Calculated properties

We ran r2SCAN with spin–orbit coupling on hole-type charge carriers in MgS (space group F-43m, No. 216) and found that its Seebeck coefficient at 300 K and a carrier concentration of 1e+18 cm⁻³ is 700 uV/K, its Seebeck coefficient at 300 K and a carrier concentration of 1e+19 cm⁻³ is 502 uV/K, its Seebeck coefficient at 300 K and a carrier concentration of 1e+20 cm⁻³ is 308 uV/K and its Seebeck coefficient at 300 K and a carrier concentration of 1e+21 cm⁻³ is 141 uV/K.
We ran r2SCAN meta-GGA on PdBi (space group P63/mmc, No. 194) and found that its root-mean-square displacement of Pd along one axis at 0 K is 0.042 Å and its root-mean-square displacement of Bi along one axis at 0 K is 0.035 Å.
We ran r2SCAN and r2SCAN+rVV10 on Cd2ZnTe3 (space group Cc, No. 9) and found that its total (electronic + ionic) dielectric constant is 10.5.
We ran r2SCAN with spin–orbit coupling on electron transport in LaAlO3 (space group I4/mcm, No. 140) and found that its Seebeck coefficient at 900 K and a carrier concentration of 1e+18 cm⁻³ is -569 uV/K, its Seebeck coefficient at 900 K and a carrier concentration of 1e+19 cm⁻³ is -372 uV/K, its Seebeck coefficient at 900 K and a carrier concentration of 1e+20 cm⁻³ is -186 uV/K and its Seebeck coefficient at 900 K and a carrier concentration of 1e+21 cm⁻³ is -66 uV/K.